Simulation summary

## lithium vanadium oxide (LiVO3) [No. 148], (0001) facet
r2SCAN results
γ_surf: 0.41 J/m^2

## actinium iron oxide (AcFeO3) [No. 221]
r2SCAN+U results
enthalpy of formation: -2.84 eV per atom